{"formula": "Sr3Al2O6", "sg": "#4", "xc": "r2SCAN+rVV10", "bulk modulus B [GPa]": 78}
{"formula": "CaFe3Ti4O12", "sg": "#204", "xc": "r2SCAN+U", "bulk modulus B [GPa]": 217}